First-principles data

According to DFT (PBEsol), SrCaNCl (No. 160) has a cell length a of 3.726 Å, a c-axis length of 20.30 Å, a crystal density of 3.617 g cm⁻³, an average distance from each atom to its closest neighbor of 2.603 Å and an average distance d_avg from Ca to the 3 nearest atoms of 2.462 Å.
According to PBEsol on HSE06 bands with spin–orbit coupling, 2H-MoTe2 ((0001) in-plane biaxial strain of -2%) (remark: doubtful) has a one-third of the trace of the electron mobility tensor at 300 K of 189.4 cm²/(V s), a 300 K electron mobility averaged within the strain plane of 183.0 cm²/(V s) and an electron drift mobility at 300 K, perpendicular to the strain plane of 202.2 cm²/(V s).
According to r²SCAN+rVV10, Pb2Fe2OS2F2 (No. 139) (P = 2 GPa) has a max. atomic spin moment ms of 3.525 Bohr magnetons.
At the r²SCAN+SOC level, Sr2PtAl (No. 160) (+2% [11-20] uniaxial strain) shows a DOS within ~0.2 eV of EF of 0.772 states/eV per atom and an average band velocity magnitude at EF of 4.219 10⁵ m/s.
At the B1WC level, In2ZnGeN4 (I-4) shows a calculated band gap of 1.4 eV.
At the DFT (r2SCAN) level, Ba3Ti2Te6 (No. 139) (remark: doubtful: the cell isn't fully relaxed) shows a DOS within ~0.4 eV of EF of 0.454 states/eV per atom, a spin polarization near the Fermi level of 85.38 % and a max. atomic spin moment ms of 0.915 Bohr magnetons.
At the DFT (r2SCAN) level, LaCuGe2 (No. 166) shows a formation energy from the elements of -0.5 eV atom⁻¹.
According to optB88-vdW, SrPtZnAl2 (No. 107) has a V/N of 21 A^3/atom.